Simulation summary

* amorphous In-Ga-Zn-O (In:Ga:Zn = 10:1:1), O atom (bonded to 4 In; 2.56 Å from the defect) at an O vacancy (charge +2; the missing O was bonded to 4 In; nearest metals In at 2.2 Å, In at 2.5 Å, In at 2.6 Å, In at 2.6 Å and In at 3.7 Å): r²SCAN (remark: not checked against measurements; a learned potential made the glass; without the cell's charged background, about 0.2 eV higher per unit of positive charge; with the core hole its sign may differ) initial-state O 1s binding-energy shift (relative to its element's mean in the defect-free film) 0.51 eV, initial-state O 1s binding-energy shift (relative to the same atom without the defect) 0.48 eV
* the gas-phase dissociation GaMe3(NMe3) → GaMe3 + NMe3: ωB97M-V//ωB97X-D3(BJ) (remark: not checked against measurements) bond dissociation energy at 0 K 0.88 eV
* tetragonal (P42/nmc) HfO2 with Si on 3.12% of the cation sites and Ti on 3.12% of the cation sites, stress-free, one quasi-random Hf30SiTiO64 cell: GGA-PBEsol (remark: not checked against measurements; the tetragonal cell is distorted, and is tetragonal only on average) shortest edge of the pseudocubic cell 5.040 Å, middle edge of the pseudocubic cell 5.041 Å, longest edge of the pseudocubic cell 5.177 Å
* Mg-substituted Cu(110) (one host atom replaced in the top layer): rev-vdW-DF2 (remark: this method missed its lab check on pure metals) substitution energy (Mg taken from solid Mg, Cu returned to solid Cu) -0.84 eV, segregation energy (from the like site 3.7 Å deep, negative if this site is favored) -0.75 eV
* Be-substituted rocksalt MgO (2 Be_Mg per 16-f.u. cell), one quasi-random cell, (111) film at 0% biaxial strain, space group Cm, pseudocubic axes a ≤ b ≤ c: LDA (remark: the same calculation in PBEsol on the r2SCAN+rVV10 structure missed its lab check) optical permittivity along a 3.14, optical permittivity along b 3.14, optical permittivity along c 3.16
* β-trisilicon tetranitride, Re_{Si} defect, M_tot = 1 μ_B at q = -2, M_tot = 0 μ_B at q = -3: HISS (remark: one charge is never the lowest (negative U); this method missed its lab check) transition level above valence band (-2/-3) 4.32 eV, transition level below conduction band (-2/-3) 2.31 eV
* antiparallel PtSe₂ homobilayer with an interlayer registry midway between AbC AcB and AbC BaC, anions in capital letters, lowest plane first, electric field D/ε0 applied along the stacking axis, positive bottom to top, atoms not allowed to move: LDA (remark: not checked against measurements) energy relative to AbC AcB stacking at 2 V/nm 38.09 meV per unit cell
* bare Rh(111) slab, surface Rh atom (bonded to 9 Rh, and to S of the adsorbate; 0.1 Å above the adsorbate-free surface's top heavy atom; one of 3 alike) beside reacted SOCl2 (split into OS (on Rh) and 2 × Cl (on Rh)), adsorbate coverage of 1.01 per nm²: r2SCAN ΔSCF on r2SCAN+rVV10 geometries (remark: other products may be lower) core-level Rh 3d5/2 binding energy (from the Fermi level, calibrated to one measured line) 307.03 eV, core-level Rh 3d5/2 binding-energy shift (relative to the substrate's own line) -0.19 eV, initial-state part of the Rh 3d5/2 shift (relative to the substrate's own line) -0.41 eV, final-state (screening) part of the Rh 3d5/2 shift (relative to the substrate's own line) 0.22 eV
* the aqueous equilibrium [Fe(H2O)6]²⁺ + NH3 ⇌ [Fe(NH3)(H2O)5]²⁺ + H2O: ωB97M-V/SMD//B3LYP-D4 with 12 explicit outer waters (remark: this method missed its lab check; the method's mean absolute error on like measurements is 1.8 log units) log10 of the binding constant at 25 °C 3.7, standard Gibbs energy of reaction at 25 °C -20.9 kJ/mol
* clean RuO₂(110) with adsorbed NH₃, adsorbed without dissociation, 0.85/nm²: rev-vdW-DF2 (remark: the same calculation in r2SCAN+rVV10 missed its lab check) adsorption energy (negative if bound) -1.81 eV
* monoclinic hafnium(IV) oxide, Hᵢ-F_{O}, charge -1, spin 1/2, on the O site with 3 Hf at a mean 2.08 Å, about C1 symmetry, nucleus: Hf with 7 O at 2.07 to 2.30 Å, 3.25 Å from the atom with the most spin: r2SCAN on HSE06 geometries (remark: hardly checked against measurements for such a metal; this charge is never the stable one; the orbital term is left out, and may be large; the isotropic part lacks core polarization) isotropic ¹⁷⁷Hf hyperfine coupling a -18.8 MHz, axial ¹⁷⁷Hf hyperfine coupling b (A∥ = a + 2b) 4.59 MHz
* clean TiN(100), reaction MoO2Br2 → MoO2Br* + Br* at a full inhibitor layer of bis(dimethylamino)dimethylsilane (bound by SiMe2(NMe2)2 → SiC4H12N* + C2H6N*; 1.1 per nm²), lateral cell area: 1.78 nm²: r2SCAN+rVV10 (remark: not checked against measurements; from a constrained structure, not a true saddle) transition-state energy (relative to the separated reactants) -3.76 eV, activation barrier (from the adsorbed state) 0.34 eV, shift of the transition-state energy by the inhibitor (inhibited less uninhibited surface, each at its best site) 0.44 eV
* Ir(CH₂CHCH)_ads on iridium (111): optB88-vdW//rev-vdW-DF2 (remark: the same calculation in rev-vdW-DF2 missed its lab check) formation energy (against Ir(s), CH4(g) and H2(g)) 3.60 eV
* bare α-Al2O3(0001), N atom (bonded to 2 C and Si, and to Al of the surface; one of 2 alike) of intact adsorbed SiH(NMe2)3, coverage 0.73 per nm²: HSE06 ΔSCF on r2SCAN+rVV10 geometries (remark: not checked against measurements) core-level N 1s binding-energy shift (relative to N bonded to 2 C and Si in gaseous SiH(NMe2)3) 1.72 eV
* α-quartz SiO2 (space group P3221), Sn on Si's site, charge -1, spin 1/2, about C1 symmetry, nucleus: Sn with 4 O at 1.98 to 2.07 Å, part of the defect and with the most spin: PBEsol on HSE06 geometries (remark: a lower, rearranged state exists) net spin on the atom (in its Voronoi cell) 0.404 electrons
* gas-phase dissociative ionization e⁻ + Si(O)Me2 → Si(O)Me + CH3⁺ + 2 e⁻: PBE0-D3(BJ)//ωB97X-D3(BJ) (remark: not checked against measurements) thermochemical threshold energy at 0 K 13.52 eV
* Al₂SiO₅ (amorphous), reaction Si-O + HF → Si-F + H-O of one molecule with one Si-O bond, at one 1.57 Å bond between the attacked Si (bonded to 4 O) and the leaving O (bonded to 1 Si and 1 Al, bond angle 121°), selected for its low transition state: r2SCAN+rVV10 (remark: a learned potential made the glass; other bonds change too) zero-point correction to the energy of the molecule beside the bond before it reacts (relative to the free gas and the empty glass) 0.08 eV
* 4H-carborundum (space group P6₃mc), W_{Si} defect, 4H polytype, charge +1, spin 1/2, on the quasi-cubic site of Si, about Cs symmetry, nucleus: W with 4 C at 1.98 to 2.01 Å, part of the defect and with the most spin: DD-PBE0 on HSE06 geometries (remark: transition-metal guests' couplings missed their lab check; the orbital term is left out, and may be large; the isotropic part lacks core polarization) axial ¹⁸³W hyperfine coupling b (A∥ = a + 2b) 24.7 MHz
* gas-phase dissociative ionization e⁻ + SnMe3(OAc) → SnMe2(OAc) + CH3⁺ + 2 e⁻: B2GP-PLYP-D3(BJ)//ωB97X-D3(BJ) (remark: not checked against measurements) thermochemical threshold energy at 0 K 12.70 eV
* the aqueous cleavage of the Si-Ge bond of SiH2(GeH3)-GeH3 (a cluster model of SiGe) by HF with HCl, 3 further explicit waters, etchant at 1 mol/L, its parts already together, direct path with no adduct: ωB97M-V/SMD//B3LYP-D4 (remark: this method missed its lab check) Gibbs energy of the reactant complex relative to the separated reactants (25 °C) 33.6 kJ/mol, Gibbs energy of the transition state relative to the separated reactants (Si-F forms, Si-Ge breaks and 3 H transfers, 25 °C) 116.1 kJ/mol, Gibbs energy of the product complex relative to the separated reactants (25 °C) -46.6 kJ/mol
* Si (elemental silicon), V_{Si}-N_{Si}, M_tot = 1 μ_B at q = 0, M_tot = 0 μ_B at q = -1: HISS (remark: the spin is unsure; such values missed their lab check) emission width at 0 K (hole capture at charge -1) 0.11 eV
* amorphous phase of InGaZnO₄ (270 K/ps quench), O atom (bonded to 2 In and 2 Ga; 3.20 Å from the defect) at interstitial H (charge -1; as H on metal; nearest metals In at 1.8 Å, In at 2.8 Å, Zn at 3.1 Å, Ga at 3.1 Å and Zn at 3.3 Å): LAK on r2SCAN geometries (remark: such values missed their lab check; a learned potential made the glass; usually not the lowest form at this charge) quadrupole coupling C_Q of ¹⁷O 3.00 MHz
* gas-phase reaction [ZnHEt]2 → 2 ZnHEt: CCSD(T)//PBE0-D3(BJ) (remark: not checked against measurements) dissociation enthalpy at 298 K 48.7 kJ/mol
* Rh₂Si (space group Pnma), V_{Si} defect: r2SCAN + defect scattering theory (remark: not checked against measurements) residual resistivity in the dilute limit (averaged over directions) 28.2 μΩ cm per at.%, residual resistivity in the dilute limit (along a) 31.0 μΩ cm per at.%, residual resistivity in the dilute limit (along b) 29.2 μΩ cm per at.%, residual resistivity in the dilute limit (along c) 24.5 μΩ cm per at.%
* reaction 3 MoH2Cp2(g) + SiCl4(g) + 8 H2(g) → Mo3Si(s) + 3 CpH(g) + 15/2 C2H4(g) + 4 HCl(g): ωB97M-V with measured sublimation enthalpies and rev-vdW-DF2's formation energy of the solid (remark: this method missed its lab check) reaction enthalpy at 298 K 0.46 eV
* gas-phase abstraction pathway from AlF₃ + SiH₃ to AlF₂ + SiH₃F: ωB97M-V//ωB97X-D3(BJ) (remark: this method missed its lab check on activation energies; the saddle lies below the separated products) activation enthalpy at 298 K (from separated reactants, doublet path) 12.9 kJ/mol
* Be + Au system (two neutral atoms in free space), energies in the center-of-mass system, classical scattering by the repulsive branch of the lowest state identified: scalar-relativistic r2SCAN (remark: not checked against measurements) momentum-transfer cross section (at 100 eV) 2.50 Å², momentum-transfer cross section (at 300 eV) 1.42 Å², momentum-transfer cross section (at 1000 eV) 0.657 Å², momentum-transfer cross section (at 3000 eV) 0.290 Å²
* cubic diindium trioxide, Ga_{In} defect, 6-fold O-coordinated In site, mean distance 2.18 Å, total magnetic moment 1 μB for q = +1 and 0 μB for q = 0: HISS (remark: from an extrapolated curve; such values missed their lab check) relaxation energy (charge +1, from the geometry of charge 0) 1.17 eV, Huang Rhys factor (charge +1, from the geometry of charge 0) 37
* (31-44) twin–matrix interface in TaN (structure type WC): r2SCAN + Landauer transport (remark: this method missed its lab check on pure metals' clean boundaries; a lower structure may exist; sensitive to the cell, as the crystal has few channels) specific resistance 120 fΩ m², mean electron reflection probability 78.2 %, Landauer conductance per area 0.006521 ×10¹⁵ S/m²
* N on O's site in amorphous Ga-Zn oxide (Ga:Zn = 2:1), at an O site originally bonded to Ga at 1.94 Å, Zn at 1.97 Å, Zn at 1.98 Å, Ga at 2.13 Å, Fermi level at the conduction band minimum, against ½N2 and ½O2: HSE (remark: a learned potential made the glass; not checked against measurements, and a related check on crystals missed; one site in one model) formation energy (charge +1) 6.59 eV, formation energy (charge -1) 2.76 eV
* BPSG dielectric containing three boron and two phosphorus atoms per 14 silicon atoms (represented by Si₂₈B₆P₄O₇₅), one N2 molecule, at the bottleneck of one simulation cell, in a ring of 4 Si, 1 B, 2 P and 7 O atoms, centered 1.9 Å from the nearest atom of the unperturbed glass, shortest contact N–O 2.45 Å: PBE0-D3(BJ) on r2SCAN+rVV10 geometries (remark: not checked against measurements; the glass is a bond-switching model) barrier to permeation (highest point of the easiest path through the glass, relative to the free gas) 1.55 eV, barrier to diffusion (highest point of the easiest path through the glass, relative to the lowest site) 1.82 eV
* CH3CH2C(O)CHCHCHCH adsorbed on Co(0001): rev-vdW-DF2 shortest bond from adsorbate C to surface Co 1.92 Å, shortest bond from adsorbate O to surface Co 2.01 Å, longest C-C bond length within the adsorbate 1.52 Å, C-O bond length within the adsorbate 1.35 Å